{"compound": "HfNb₃O₈", "space_group": "Pmmm", "method": "PBEsol", "density [g/cm³]": 6.822, "mean distance to the nearest neighbour [Å]": 2.026, "lattice constant a [Å]": 3.004, "lattice constant b [Å]": 6.851, "lattice constant c [Å]": 6.922, "mean distance from Nb to its 6 nearest neighbours [Å]": 2.050}
{"compound": "InGaSSe", "space_group": "R3m", "system": "two-dimensional (2D) nanosheet, 3 monolayers", "method": "PBE+D3", "remark": "doubtful", "ionization potential [eV]": 6.13}
{"compound": "Mg₂Pb₂SSe₃", "space_group": "P1", "system": "Se_S⁰ defect (next to 2 Mg and 4 Pb), calculated in a cell of 32 atoms", "method": "HSE06@PBE", "calculated widest gap near the Fermi level [eV]": 1.271, "calculated gap between filled and empty levels [eV]": 1.271}
{"compound": "SrSi₂", "space_group": "R3̄m", "method": "PBEsol", "lattice constant a [Å]": 3.889, "lattice constant c [Å]": 16.65}